First-principles data

Crystal, Symmetry, System, Method, Result
orthorhombic Cs₂AgCl, Cmcm, -, PET-MAD-S 1.6 (machine-learned potential), minimum optical phonon frequency ω_min at the Γ point (imaginary modes negative) 26.86 cm⁻¹
rhombohedral ScAlN₂, R3̄m, uniaxially strained by -0.8% along [112̄0], r2SCAN, "minimum optical phonon frequency ω_min at the Γ point (imaginary modes negative) 219.7 cm⁻¹; direction-averaged lattice contribution to the thermal conductivity at 300 K 28.18 W/m-K; lattice thermal conductivity κ⊥ (normal to c) at 300 K 27.77 W/m-K; lattice contribution to the c-axis thermal conductivity at 300 K 29.00 W/m-K; isotopically pure lattice thermal conductivity κ_pure at 300 K, averaged over x, y and z 28.18 W/m-K"
tetragonal Be₂CdHgSe₄, I4̄, -, HSE06, minimum optical phonon frequency ω_min at the Γ point (imaginary modes negative) 50.42 cm⁻¹
orthorhombic SrCaMgPAs, Cmc2₁, -, PBEsol, minimum optical phonon frequency ω_min at the Γ point (imaginary modes negative) 80.34 cm⁻¹
Be2Cd3STe4, Imm2, at 2 GPa, r2SCAN, minimum optical phonon frequency ω_min at the Γ point (imaginary modes negative) 27.53 cm⁻¹; ε∞ (isotropic average) 7.237; direction-averaged n(0) 2.690
tetragonal silver cadmium iodide, I4̄2m, -, LDA+SOC, minimum optical phonon frequency ω_min at the Γ point (imaginary modes negative) 35.53 cm⁻¹
cubic Ca₂PtPd, Fm3̄m, -, PBEsol, minimum optical phonon frequency ω_min at the Γ point (imaginary modes negative) 70.82 cm⁻¹
trigonal MgZn₅S₄Se₂, P3m1, -, optPBE-vdW, minimum optical phonon frequency ω_min at the Γ point (imaginary modes negative) 38.44 cm⁻¹
monoclinic Ag₂Te₂Se, C2/m, +3.6% [100]/[010] shear strain, optB88-vdW, minimum optical phonon frequency ω_min at the Γ point (imaginary modes negative) 44.47 cm⁻¹
orthorhombic HgSnBiP, I2₁2₁2₁, -, r2SCAN, minimum optical phonon frequency ω_min at the Γ point (imaginary modes negative) 12.06 cm⁻¹
rhombohedral Ag₄LiI₅, R3̄m, -, PBEsol, minimum optical phonon frequency ω_min at the Γ point (imaginary modes negative) 24.64 cm⁻¹
LiHg2BSe4, I-4, -, PET-MAD-S 1.6 (machine-learned potential), minimum optical phonon frequency ω_min at the Γ point (imaginary modes negative) 32.89 cm⁻¹
Pt3Au6ZnHg2, Cmm2, -, PET-OMat-S (machine-learned potential), minimum optical phonon frequency ω_min at the Γ point (imaginary modes negative) 39.80 cm⁻¹
tetragonal In₂PBi, I4̄2d, -, PBEsol, minimum optical phonon frequency ω_min at the Γ point (imaginary modes negative) 31.64 cm⁻¹
orthorhombic K₂PtS₂, Cmc2₁, -, r2SCAN, minimum optical phonon frequency ω_min at the Γ point (imaginary modes negative) 21.40 cm⁻¹; ε∞ (isotropic average) 4.848; direction-averaged n(0) 2.202
2H-CuAlO2, P63/mmc, -0.8% biaxial strain in the (10-10) plane, HSE06, minimum optical phonon frequency ω_min at the Γ point (imaginary modes negative) 66.52 cm⁻¹